First-principles data

| formula | space group | system | theory | remark | result |
|---|---|---|---|---|---|
| hexagonal ReMo₂TiS₈ | P6̄m2 | shear strain of +4.5% between the [112̄0] and [11̄00] directions | optB88-vdW | doubtful | D(E) averaged from about 0.4 eV below to about 0.4 eV above EF 0.287 states/eV per atom |
| Co4GeSi | Pmc21 | spins ferromagnetic | rVV10 | - | D(E) averaged from about 0.4 eV below to about 0.4 eV above EF 1.041 states/eV per atom; spin polarisation near the Fermi level -7.05 %; largest on-site spin moment 0.468 μB |